Calculated properties

Task: estimate the PBEsol result for Mg diffusion along the Σ5 (310)[001] symmetric tilt grain boundary in fcc Rh (remark: the same calculation in r2SCAN missed its lab check).
Answer: activation energy including any defect formation (along [1-30]) 2.03 eV